DFT results

r2SCAN0 gives Mg6SnO8 (space group Fm-3m, cubic) (+0.75% biaxial strain in the (001) plane) a calculated band gap of 6.72 eV.
HSE06 hybrid DFT gives Na2CaGe (space group Fm-3m, cubic) a calculated band gap of 0.23 eV.